| Formula | Case | Functional | Remark | Result |
|---|---|---|---|---|
| MoBr4* + Al* → MoBr3* + AlBr* over Mo(110) at an Al precoverage of 14.3 per nm² | cell cross-section 1.12 nm^2 | r2SCAN+rVV10//rev-vdW-DF2 | the same calculation in rev-vdW-DF2 missed its lab check on clean surfaces' barriers; the clean surface was searched harder than the layer | transition-state destabilisation relative to the clean surface, both energies referenced to the gas (positive = less stable) 3.26 eV |
| Si vacancy near the interface of nitrided SiO2 on the polar faces of 4H-SiC | 3.2 Å into the 4H-SiC from interface 1 (4H-SiC Si face (0001), SiO2 nitrided) | HISS | one site in one model; the defect moves or rebonds away from this site; its rebonding leaves an atom further out short of a bond; the same calculation in HSE06 missed its lab check | (+2/+1) charge transition level above the VBM of 4H-SiC 1.16 eV; (+1/-1) charge transition level above the VBM of 4H-SiC 2.15 eV |
| 2×1-reconstructed Si(100) slab with both atoms of every dimer singly Cl-terminated | surface Cl atom (with no bond; accepting an H bond from O; 1.0 Å below the adsorbate-free surface's top heavy atom) beside reacted BuPO3H2 (bonded to the surface, from which Cl came loose), adsorbed at a surface density of 0.42 × 10¹⁴ per cm² | PBEsol ΔSCF on r2SCAN+rVV10 geometries | its lab check passed, but had no case like this; other products may be lower | BE(Cl 2p3/2) relative to E_vac of the surface prior to adsorption (single-line experimental calibration) 203.05 eV |
| gas-phase reaction MoH2Cp2 + cyclo[CH2SiH2CH2SiH2] → MoH(CH2SiH2CH2SiH3)Cp2 | second reactant: a molecular model of a carbosilane ring of two Si; surface modeled: a low-k organosilicate | PW6B95-D3(BJ)//ωB97X-D3(BJ) | not checked against measurements | ΔHr(T = 298 K) -21.1 kJ mol⁻¹ |
| reaction Ru(acac)3(g) + 7/3 BH3(g) → Ru(s) + 7/3 BH2OC(CH3)(CHC(CH3)(O))(g) + 4/3 C2H4(g) + 2/3 CO2(g) + 5/6 H2(g) | acac: acetylacetonate | optB88-vdW//rev-vdW-DF2 | this method missed its lab check, putting depositions too far uphill | reaction energy without zero-point or thermal corrections -3.97 eV; reaction free energy at 200 °C with each gas at 1 bar -5.25 eV; reaction free energy at 300 °C with each gas at 1 bar -5.51 eV; reaction free energy at 400 °C with each gas at 1 bar -5.77 eV |
| amorphous Ga2O3 | Ga atom (bonded to 4 O at 1.80 to 1.89 Å) (the higher in coupling of 2 such), defect-free, quenched sample 7 | LAK on r2SCAN geometries | such values missed their lab check; a learned potential made the glass; the sign means little, as η is near 1 | ⁷¹Ga quadrupole coupling C_Q (eQV_zz/h) 19.6 MHz |
| the aqueous oxidation of the Si-Si bond of SiF-Si at a corner of a ten-atom cage cut from silicon and capped with H, as on a (111) face (a cluster model of silicon) by H2O2 with F⁻ | 3 further explicit waters, etchant at 1 mol/L, its parts already together, multistep oxidation | ωB97M-V/C-PCM//B3LYP-D4 | this method missed its lab check | complexation free energy at 25 °C (reactant complex minus separated reactants) 30.1 kJ mol⁻¹; Gibbs free energy of the first transition state (Si-O bond formation and 2 H transfers) relative to the separated reactants at 25 °C 72.7 kJ mol⁻¹; G_rel of the intermediate (adduct, 25 °C, separated reactants as reference) 33.2 kJ mol⁻¹; ΔG‡ of TS2 for Si–O formation with Si–Si cleavage, O–O cleavage and H transfer at 25 °C, measured from the separated reactants 71.7 kJ mol⁻¹; product-complex free energy at 25 °C, referenced to the free reactants -480.7 kJ mol⁻¹ |
| amorphous ternary oxide containing gallium and zinc in a mole ratio of 5 to 1 | O atom (of a hydroxyl; neighbours Ga at 1.89 Å (which has 4 O), Ga at 1.89 Å (3 O); H at 0.973 Å; 0.97 Å from the defect) at an O vacancy holding two H (charge +2; as one H on metal and a hydroxyl; the missing O was bonded to 3 Ga; nearest metals Ga at 1.8 Å, Ga at 2.0 Å, Ga at 2.2 Å, Ga at 3.1 Å and Zn at 3.6 Å) | r2SCAN | not checked against measurements; a learned potential made the glass; without the cell's charged background, about 0.2 eV higher per unit of positive charge; with the core hole its sign may differ | initial-state O 1s core-level binding energy shift relative to the O average in the defect-free film 1.32 eV; initial-state ΔBE(O 1s) vs. the same atom without the defect 1.83 eV |